Crystal & Symmetry & System & Theory & Remark & Result & measured \\
\hline
alpha-manganese monoarsenide & P6$_3$/mmc & - & rVV10 & - & net moment 1.37 μB per atom & saturation moment per atom = 1.7 μB (NiAs type) \\
PtPdNi$_2$ & C2/m & uniaxial strain ε = -1% along [100] & GGA-PBEsol & - & calculated band gap 0.00 eV & - \\
Cs3CoBr5 & I4/mcm & +2% biaxial strain in the (001) plane & rSCAN & - & net moment 0.33 μB per atom & - \\
TaAg & P4/nmm & - & r²SCAN & without LO-TO splitting & top optical phonon 161 cm⁻¹ & - \\
PtNiCu$_2$Al$_4$ & Pmmm & - & PET-OMat-S (machine-learned potential) & - & lowest optical phonon at the zone centre (negative if imaginary) 83.18 cm⁻¹ & - \\
ZrHf$_3$O$_8$ & C222 & -1% biaxial strain parallel to (010) & PET-OMat-S+D3(BJ) (machine-learned potential) & - & energy relative to the unstrained cell 2.603 meV/atom; mean in-plane stress, positive in tension -2.972 GPa & - \\
tungsten diarsenide & P6$_2$22 & - & r²SCAN & - & density of states within about 0.2 eV of the Fermi level 0.481 states/eV per atom & - \\
Al$_3$B$_5$N$_8$ & Imm2 & pressure: 3 GPa & rev-vdW-DF2 & - & lattice constant a 2.693 Å; lattice constant b 23.30 Å; lattice constant c 4.841 Å; density 2.701 g/cm³; mean distance to the nearest neighbour 1.520 Å; shortest distance from N to its first shell of neighbours 1.367 Å & - \\